Computed values

* KBaTa2O6 in Fm-3m: r2SCAN lowest of the three principal plasma energies 3.95 eV, solar absorption efficiency of a flat surface 48 %, localised surface plasmon Q factor (−ε_1/ε_2) for 633 nm light 0.00, 633 nm reflectivity 9 %, T_vis (daylight, 10 nm thick film) 98 %, ΔR between polarizations at 633 nm 0 points
* monoclinic Ac1 Br1 C1 in C2/m: r2SCAN+rVV10 lowest of the three principal plasma energies 0.12 eV, solar absorption efficiency of a flat surface 57 %, localised surface plasmon Q factor (−ε_1/ε_2) for 633 nm light 0.00, 633 nm reflectivity 34 %, T_vis (daylight, 10 nm thick film) 80 %, ΔR between polarizations at 633 nm 62 points
* rhombohedral F3 Li8 O1 in R-3m: r2SCAN+rVV10 lowest of the three principal plasma energies 1.38 eV, solar absorption efficiency of a flat surface 34 %, localised surface plasmon Q factor (−ε_1/ε_2) for 633 nm light 8.56, 633 nm reflectivity 65 %
* cubic Mg2 Pd1 Sb1 in Fm-3m, wavelength: 633, thickness: 10: PBEsol lowest of the three principal plasma energies 6.86 eV, 633 nm reflectivity 71 %, localised surface plasmon Q factor (−ε_1/ε_2) for 633 nm light 0.72, CIE L* 86, a* (+ red, − green) 0.00, b* 4
* tetragonal ordered SrBiI₀.₅Br₀.₅ in P4/nmm: r2SCAN lowest of the three principal plasma energies 0.37 eV, solar absorption efficiency of a flat surface 40 %, localised surface plasmon Q factor (−ε_1/ε_2) for 633 nm light 0.92, 633 nm reflectivity 69 %, T_vis (daylight, 10 nm thick film) 85 %
* CaAc2Te3 in Immm: r2SCAN+rVV10 lowest of the three principal plasma energies 3.07 eV, solar absorption efficiency of a flat surface 57 %, localised surface plasmon Q factor (−ε_1/ε_2) for 633 nm light 0.00, 633 nm reflectivity 8 %, T_vis (daylight, 200 nm thick film) 13 %, ΔR between polarizations at 633 nm 8 points
* AuGa2Al3 in Cmcm, wavelength: 300, thickness: 10: PBEsol lowest of the three principal plasma energies 5.30 eV, principal plasma energy ratio ħω_p,mid/ħω_p,max 0.99, 300 nm reflectivity 81 %, localised surface plasmon Q factor (−ε_1/ε_2) for 300 nm light 2.56, CIE L* 91, a* (+ red, − green) 0.00
* orthorhombic Cu1 In1 Mg1 in Pnma, wavelength: 633, thickness: 10: r2SCAN lowest of the three principal plasma energies 2.97 eV, 633 nm reflectivity 66 %, localised surface plasmon Q factor (−ε_1/ε_2) for 633 nm light 0.21, CIE L* 87, a* (+ red, − green) -3, b* -2